Q: What does HSEsol give for a MgSc2MnO6(11-20) slab [R-3, No. 148] (10.5 Å thick film)?
A: The computed bandgap energy is 2.95 eV.